At the G0W0@ωB97X-D3(BJ)//ωB97X-D3(BJ) level, gaseous MoCpMe(CO) (name: carbonyl(cyclopentadienyl)(methyl)molybdenum) (remark: not checked against measurements; a ground state's spin is unsure) shows a binding energy of occupied level 19, counted from the highest, with levels of like energy grouped of 18.1 eV, a binding energy of occupied level 20, counted from the highest, with levels of like energy grouped of 18.5 eV, a binding energy of occupied level 21, counted from the highest, with levels of like energy grouped of 20.8 eV, a binding energy of occupied level 22, counted from the highest, with levels of like energy grouped of 23.0 eV, a binding energy of occupied level 23, counted from the highest, with levels of like energy grouped of 27.4 eV and a binding energy of occupied level 24, counted from the highest, with levels of like energy grouped of 33.5 eV.